{"formula": "uncovered TiN(100) compared with amorphous SiO₂ having an OH density of 4.1 nm⁻²", "case": "initial uptake of WF6 after the inhibitor acetylacetone (enol) (100 Pa; a layer with a one-molecule gap in each cell wherever it stays), under 10 Pa of precursor", "xc": "transition-state theory on r2SCAN+rVV10 (no better than guessing on published processes)", "remark": "this method missed its lab check on sticking probabilities; first steps on ideal surfaces, not a film's selectivity; one patch of a glass that a learned potential made; the slab has a lower form; this approach missed its lab check on selectivity; uptake on TiN(100) is rough", "log10 of the uptake rate on TiN(100) over that on SiO₂ at 250 °C": 4.8, "log10 of the uptake rate on TiN(100) over that on SiO₂ at 400 °C": 4.9, "log10 of the uptake rate on TiN(100) over that on SiO₂ at 550 °C": 4.8}